Crystal  Space group  System  Functional  Remark  Result
Mg$_5$HfAu$_6$ intermetallic  P-1  neutral Mg vacancy defect (v$_\text{Mg}$) (site 3 of 3), 24-atom cell, chemical potentials of the pure elements  LDA+SOC  doubtful: it includes the strain energy of another functional's geometry  energy of formation 2.32 eV
Ag$_5$Al$_7$ intermetallic  Pm  -  AM05  -  near-Fermi-level density of states (DOS, window half-width ≈ 0.4 eV) 0.321 states/eV per atom